Computed values

[DFT-HSE06] As in place of P at the interface of Au(001) on InP(001), 1.43×10¹⁴ per cm² (remark: an idealized interface; the same calculation in r2SCAN failed its lab check on Si and Ge): ΦBn = 0.46 eV, φB,p = 0.89 eV
[r²SCAN with HSE06 band edges] HfNi2Si2 on a H-terminated diamond(001) substrate (remark: this method failed its lab check): Schottky barrier to the conduction band = 4.93 eV, Schottky barrier to the valence band = 0.37 eV
[r²SCAN with hybrid band edges] a-Lu2Zn2O5/Si (remark: a learned potential made the glass; this method failed its lab check): electron injection barrier = 0.753 eV, hole injection barrier = 2.529 eV
[r²SCAN+rVV10 with HSE06 band edges] P4/mmm MnPt(001)/P63/mmc WSe2(0001) Schottky contact (remark: this method failed a lab check: a barrier's change between two metals on one substrate): Schottky barrier to the conduction band = 0.65 eV, Schottky barrier to the valence band = 0.77 eV
[r²SCAN with HSE06 band edges] ScGa on a Ga2AsSb(001) substrate (remark: this method failed its lab check): Schottky barrier to the conduction band = -0.07 eV, Schottky barrier to the valence band = 0.48 eV
[r²SCAN+rVV10 with HSE06 band edges] P63/mmc V2AlC(0001) on Pnma GdAlO3(100) (remark: this method failed a lab check: a barrier's change between two metals on one substrate; 4f levels left out): Schottky barrier to the conduction band = 2.29 eV, Schottky barrier to the valence band = 4.55 eV
[r²SCAN+rVV10 with HSE06 band edges] Pd(001) on Al2O3(11−20) (corundum structure): Schottky barrier to the conduction band = 3.73 eV
[r²SCAN with HSE06 band edges] ZrC on a F-terminated diamond(110) substrate (remark: this method failed its lab check): Schottky barrier to the conduction band = 0.45 eV, Schottky barrier to the valence band = 4.85 eV